Computed values

At the rev-vdW-DF2 level, C2 surface species on an Al3Ta(110) slab with aluminum termination shows a shortest C-Al distance (adsorbate C, surface Al) of 2.05 angstrom, a shortest C-Ta distance (adsorbate C, surface Ta) of 2.34 angstrom and a C-C bond length of the adsorbed species of 1.39 angstrom.
According to rev-vdW-DF2, CHOH(ads) on Al3Sc(111) with Al/Sc termination has a shortest C-Al distance (adsorbate C, surface Al) of 2.10 angstrom, a shortest C-Sc distance (adsorbate C, surface Sc) of 2.29 angstrom, a shortest O-Sc distance (adsorbate O, surface Sc) of 2.20 angstrom, a length of the C–H bond in the adsorbed state of 1.10 angstrom, a length of the C–O bond in the adsorbed state of 1.48 angstrom and a length of the O–H bond in the adsorbed state of 0.98 angstrom.
According to rev-vdW-DF2, cyclo[CCH2CH2CHCHCHCH2CH] adsorbed on θ-phase CuAl2(001) with Al termination has a shortest C-Al distance (adsorbate C, surface Al) of 2.01 angstrom and a maximum C-C bond length within the adsorbate of 1.55 angstrom.
At the rev-vdW-DF2 level, COH surface species on an Al3Ti(110) slab with aluminum termination shows a shortest C-Al distance (adsorbate C, surface Al) of 2.04 angstrom, a shortest C-Ti distance (adsorbate C, surface Ti) of 2.06 angstrom, a length of the C–O bond in the adsorbed state of 1.38 angstrom and a length of the O–H bond in the adsorbed state of 0.99 angstrom.